Computed values

indium zinc oxide (amorphous, 1 In per 3 Zn), metal with a share of the trapped electrons at interstitial H (charge -1; with two electrons trapped on metals); r²SCAN ΔSCF (remark: not checked against measurements; a learned potential made the glass; without the cell's charged background, about 0.2 eV higher per unit of positive charge; most sites may ionize in a larger cell; some sites include a lasting rearrangement of the glass; most sites are probably less stable than at charge +1); core-level Zn 2p binding-energy shift (relative to its element's mean in the defect-free film, mean over 20 sites where that is Zn) -0.10 eV; core-level Zn 2p binding-energy shift (relative to its element's mean in the defect-free film, lowest of 20 sites where that is Zn) -0.64 eV; core-level Zn 2p binding-energy shift (relative to its element's mean in the defect-free film, highest of 20 sites where that is Zn) 0.44 eV